Simulation summary

[DFT-PBEsol] Fe6CoNi3 [Amm2]: calculated band gap = 0.00 eV
[DFT-PBEsol] ZnTe [P6422], -1.2% biaxial strain in the (11-20) plane: calculated band gap = 0.43 eV [lab value: unstrained ZnTe (F-43m): band gap 2.26 eV (298 K)]
[HSEsol+SOC] BaPtZn2Si [I4mm]: calculated band gap = 0.00 eV
[DFT-PBEsol] AgInSeTe [I212121]: calculated band gap = 0.00 eV
[DFT (LDA)] GaAl3Sb4 [Cm]: calculated band gap = 0.33 eV
[hybrid DFT (HSE06)] TlInZnSiTe4 [I222], +1% uniaxial strain along [100]: calculated band gap = 0.62 eV
[DFT (LDA)] KLi2F3 [Immm], +1.6% biaxial strain in the (010) plane: calculated band gap = 6.76 eV
[hybrid DFT (HSE06)] Na2PdH6 [Fm-3m], +3% uniaxial strain along [001]: calculated band gap = 3.75 eV
[CAM-B3LYP] MgZnS2 [P-4m2] (remark: doubtful: differences from other cells or methods may come from unequal k-meshes, smearings or other settings): calculated band gap = 6.63 eV
[hybrid DFT (HSE06)] Tl2H2I3Br [Fmm2], -0.5% biaxial strain in the (001) plane: calculated band gap = 2.87 eV
[LDA (VWN)] MgCd2HgSe4 [I-42m]: calculated band gap = 0.44 eV
[hybrid DFT (HSE06)] Ga3NPAs [Imm2]: calculated band gap = 0.62 eV
[vdW-DF-cx] Y6Zn3AlGa2 [Immm], +3.6% uniaxial strain along [001]: calculated band gap = 0.00 eV
[r2SCANh] Ba2MgS2Br2 [I4/mmm], +2% biaxial strain in the (100) plane, other dimensions held: calculated band gap = 3.49 eV
[hybrid DFT (HSE06)] ZnGa2SiAs4 [I-42m], +2% biaxial strain in the (100) plane, other dimensions held: calculated band gap = 1.28 eV
[hybrid DFT (HSE06)] InAl2GaBAs5 [Cm], +2% biaxial strain in the (001) plane: calculated band gap = 1.25 eV
[DD-r2SCANH] CsYMgSe3 [Cmcm]: calculated band gap = 4.24 eV
[rVV10] HfTiSe2Te2 [P3m1], on the lattice of HfZrSe2Te2: calculated band gap = 0.00 eV
[hybrid DFT (HSE06)] BaSrScNbO6 [Cm], -0.5% biaxial strain in the (001) plane: calculated band gap = 4.41 eV
[hybrid DFT (HSE06)] D019 MoIr3, +1.5% biaxial strain in the (0001) plane: calculated band gap = 0.00 eV
[r2SCAN+rVV10] Ge2SSeTe2 [P3m1], on the lattice of Hf2SSeTe2: calculated band gap = 0.00 eV
[hybrid DFT (HSE06)] Sc2InGaN4 [Cmmm], +3.6% biaxial strain in the (100) plane: calculated band gap = 0.85 eV
[DFT (r2SCAN)] AgGaO2 [C2/m]: calculated band gap = 1.07 eV [lab value: AgGaO2 (β, cristobalite type): band gap 2.18 eV]
[HSE12s] Sr3CuAg2As3 [R32]: calculated band gap = 0.00 eV
[hybrid DFT (HSE06)] CsKZrF6 [P312], -4.5% biaxial strain in the (10-10) plane: calculated band gap = 8.91 eV
[HISS] Al2STe2 [Imm2], on the lattice of Ga2STe2: calculated band gap = 3.52 eV
[hybrid DFT (HSE06)] Ti2Al [P63/mmc]: calculated band gap = 0.00 eV
[hybrid DFT (HSE06)] Mg2PtZn [P63/mmc]: calculated band gap = 0.00 eV
[r2SCAN+D3(BJ)-ATM] NaLiH4O2BrI [Pm]: calculated band gap = 4.46 eV
[HSE06+D3] SiCl4 [I-42m], on the lattice of SiBr4: calculated band gap = 7.22 eV
[DFT-PBEsol] beta-V2H [C2/m]: calculated band gap = 0.00 eV [lab value: VH0.5 (alloy): band gap 0 eV (a metal, no gap)]
[DD-r2SCANH] Pb2GeSeTe2 [Imm2]: calculated band gap = 0.98 eV